Calculated properties

Within hybrid DFT (HSE06), a complex of hydrogen with silicon-site titanium close to where Si$_4$O$_5$N$_2$ meets (001)-oriented Si (located in Si, interface 1 at a distance of 3.1 Å) (remark: one site in one model; the passivant doesn't stay bonded at the defect; includes a wider rearrangement of the stack; not checked against measurements) is found to have a defect binding energy (positive if binding is favorable) relative to H_i placed 5.5 Å inside the Si, with the Fermi energy at the VBM of Si of 0.71 eV.